According to DFT-r2SCAN, an In atom (bonded to 5 O; to 6 O without the defect; 2.92 Å from the defect) at two interstitial H from a split H2 (charge 0; as one H on metal and a hydroxyl; the metals nearest to either H are In at 1.9 Å, In at 2.4 Å, Ga at 2.4 Å, In at 2.5 Å and In at 2.9 Å) in In-Ga-O in the amorphous phase (In:Ga at. ratio 3:1) (remark: not checked against measurements; a learned potential made the glass; with the core hole its sign may differ) has an initial-state In 1s binding energy relative to the average for indium in the defect-free film of 0.32 eV and an initial-state In 1s core-level shift (CLS) from the same atom's binding energy in the pristine structure of 0.29 eV.
At the DFT-r2SCAN level, an In atom (bonded to 6 O; 2.87 Å from the defect) at an O vacancy with one H 3.1 Å away (charge -1; as H on metal; the missing O was bonded to 3 In; the metals nearest to the vacant site are In at 1.5 Å, In at 2.1 Å, In at 2.4 Å, Zn at 2.4 Å and In at 3.6 Å) in In-Zn-O in the amorphous phase (In:Zn at. ratio 2:1) (remark: not checked against measurements; a learned potential made the glass; it may ionize in a larger cell; metals trap two of the electrons, and in HSE06 such forms are almost never as stable as charge +1; includes a lasting rearrangement of the glass; without the cell's charged background, about 0.2 eV higher per unit of positive charge; with the core hole its sign may differ) shows an initial-state In 1s binding energy relative to the average for indium in the defect-free film of 0.15 eV and an initial-state In 1s core-level shift (CLS) from the same atom's binding energy in the pristine structure of -0.23 eV.
According to DFT-r2SCAN, an In atom (bonded to 5 O; 3.86 Å from the defect) at an O vacancy with one H 2.6 Å away (charge -1; as H on metal; the missing O was bonded to 2 In and 1 Zn; the metals nearest to the vacant site are Zn at 1.7 Å, In at 1.7 Å, In at 1.9 Å, In at 3.2 Å and Zn at 3.7 Å) in amorphous In-Zn oxide (In:Zn = 1:2) (remark: not checked against measurements; a learned potential made the glass; metals trap two of the electrons, and in HSE06 such forms are almost never as stable as charge +1; without the cell's charged background, about 0.2 eV higher per unit of positive charge; with the core hole its sign may differ) has an initial-state In 1s binding energy relative to the average for indium in the defect-free film of 0.17 eV and an initial-state In 1s core-level shift (CLS) from the same atom's binding energy in the pristine structure of -0.04 eV.
According to DFT-r2SCAN, an In atom (with a share of the trapped electrons; neighbours O at 2.14, 2.22, 2.27, 2.30 and 2.43 Å; nearest metal Zn at 2.68 Å; 1.85 Å from the defect) at an O vacancy (charge 0; the missing O was bonded to 1 In and 2 Zn; nearest metals Zn at 1.6 Å, Zn at 1.6 Å, In at 1.8 Å, In at 3.1 Å and In at 3.6 Å) in In-Zn-O in the amorphous phase (In:Zn at. ratio 5:1) (remark: not checked against measurements; a learned potential made the glass; with the core hole its sign may differ) has an initial-state In 1s binding energy relative to the average for indium in the defect-free film of 0.35 eV and an initial-state In 1s core-level shift (CLS) from the same atom's binding energy in the pristine structure of 0.61 eV.